Calculated properties

| Compound | Case | Theory | Remark | E_slab+ads − E_slab − E_ads,free [eV] |
|---|---|---|---|---|
| SiMe3(NHSiMe3) adsorbed on hydroxylated monoclinic ZrO2(-111), with 4.5 bridging OH per nm² | coverage 0.75 per nm², intact | HSE06-D3//r2SCAN+rVV10 | not checked against measurements; a bond of the surface opens | -1.42 |